KAg2SbS3 [#2] | BEEF-vdW | ΔH_f -0.48 eV atom⁻¹
rock salt strontium sulphide [#225] | PBE0 | ΔH_f -2.36 eV atom⁻¹; vs measured: formation enthalpy = -469 kJ/mol (293 K)
Ti2AlN [P63/mmc] | PBE | ΔH_f -1.17 eV atom⁻¹
PrAs (praseodymium arsenide) [#225] | rev-vdW-DF2 | ΔH_f -1.55 eV atom⁻¹; vs measured: formation enthalpy = -73.4 kcal/mol (NaCl structure)